First-principles data

Formula & Symmetry & Functional & Energy of formation [eV per atom] \\
\hline
RuCu$_8$ & I4/mmm, no. 139 & MACE-MPA-0 (machine-learned potential) & 0.1 \\